DFT results

Formula & Space group & Theory & Remark & Energy of mixing from Ti2ZnN and Ti2CoN in the Cmcm structure [meV/atom] \\
\hline
Ti4ZnCoN2 & Amm2 & HISS & doubtful: the cell and its end members may not have kept one structure & -1.039 \\